DFT results

formula, symmetry, system, functional, remark, result
Si, Fd-3m, "30° Shockley partial dislocation with an Ru interstitial, Burgers vector 1/6⟨112⟩, line along ⟨110⟩, glide plane (111), core structure: glide set, with its core atoms paired along the line, one defect per 15.4 Å of line", HSE06 on r²SCAN geometries, the same calculation in r2SCAN missed its lab check, "defect–dislocation binding energy at E_F = E_V + 0.16 eV, positive for attraction 0.41 eV; defect–dislocation binding energy at E_F = E_V + 1.11 eV, positive for attraction 0.66 eV"
SiC, F-43m, "Ni on Si's site at the Si core of the 90° Shockley partial, Burgers vector 1/6⟨112⟩, line along ⟨110⟩, glide plane (111), core structure: glide set, with the double-period reconstruction, one defect per 12.3 Å of line", r2SCAN, this method missed its lab check in Si, "segregation energy from the bulk (charge state -1) to the dislocation core (charge state 0), Fermi level at mid-gap, sign chosen so that positive means attraction 2.49 eV; dislocation binding energy of the defect with charge +2, positive if attractive 3.26 eV; dislocation binding energy of the defect with charge +1, positive if attractive 2.75 eV; dislocation binding energy of the defect with charge 0, positive if attractive 2.49 eV; dislocation binding energy of the defect with charge -1, positive if attractive 1.92 eV"